Simulation summary

formula & system & functional & remark & result \\
\hline
bare amorphous HfO2 & reaction SiMe3(NMe2) → SiMe3* + NMe2* (SiMe3(NMe2) = (dimethylamino)trimethylsilane), 1.19 nm² cell, gas at 10 Pa & transition-state theory on ωB97M-V//r2SCAN+rVV10 & r2SCAN+rVV10 missed its lab check on sticking probabilities; a lower path may exist; one patch of a glass that a learned potential made & Arrhenius activation energy of the reaction from the adsorbed state at 250 °C 0.72 eV; common logarithm of the forward reaction rate coefficient (per second, from the adsorbed state) at 250 °C 4.2; log10 of the back-reaction rate constant in s⁻¹ at 250 °C -5.2; log10 of the reactive sticking probability at 250 °C 0.0 \\
clean Ru(0001) & reaction RuCp2 → C10H9Ru* + H* (by C-H scission; RuCp2 = bis(cyclopentadienyl)ruthenium) at a full inhibitor layer of butylphosphonic acid (bound by BuPO3H2 → PC4H10O3* + ½ H2; 5.7 per nm²), 1.57 nm² surface unit cell, gas-phase pressure of 10 Pa & transition-state theory on rev-vdW-DF2//r2SCAN+rVV10 & not checked against measurements; a structure isn't fully relaxed; an inhibitor lifts off the surface, over an unknown barrier; from a constrained structure, not a true saddle; includes a rearrangement of the surface; the inhibitors move aside, over an unknown barrier; the reference layer relaxed to a lower form; with estimated vibrations & Arrhenius activation energy of the reaction from the adsorbed state at 250 °C 4.90 eV; common logarithm of the forward reaction rate coefficient (per second, from the adsorbed state) at 250 °C -35.1; log10 of the reactive sticking probability at 250 °C -46.7 \\